r²SCAN predicts that CaLaAg3 (space group Cmcm) has a calculated VBM–CBM gap of 0.00 eV.